First-principles data

compound  system  method  remark  result
pristine (-111) facet of m-ZrO2  C atom (in C4F4; bonded to 2 C and F) of reacted hexafluorobutadiene (split into C4F4 (on O and Zr) and 2 × F (on Zr)), at a coverage of 0.75/nm²  r²SCAN+rVV10  other products may be lower  shortest bond length C-C 1.33 Å; longest bond length C-C 1.44 Å; bond length C-F 1.35 Å; height above the adsorbate-free surface's top heavy atom 1.7 Å
CH3CH2I(ads) → CH3CHI(ads) + H(ads) on the Mo(110) surface  -  harmonic transition-state theory on r²SCAN+rVV10//rev-vdW-DF2  the same calculation in rev-vdW-DF2 missed its lab check on barriers; the path may rise further; only an estimate, as no saddle converged; a reactant or product has no intact minimum; further bonds break past the saddle  log10 of the forward rate constant in s⁻¹ (200 °C) 9.5; log10 of the forward rate constant in s⁻¹ (300 °C) 9.8; log10 of the forward rate constant in s⁻¹ (400 °C) 10.1; log10 of the reaction probability per collision from the gas (300 °C) 0.0
reaction NCl2Br(g) → NClBr(g) + Cl(g)  -  r²SCAN-D4//ωB97X-D3(BJ)  not checked against measurements  bond dissociation energy at 0 K 1.36 eV
tetragonal (P42/nmc) ZrO2 doped with 12.5 cation% Si clustered on neighboring cation sites  no applied stress or strain, modeled with a Zr28Si4O64 cell  r²SCAN+rVV10  not checked against measurements; the tetragonal cell is distorted, and is tetragonal only on average  Hill bulk modulus 184 GPa; Hill shear modulus 70 GPa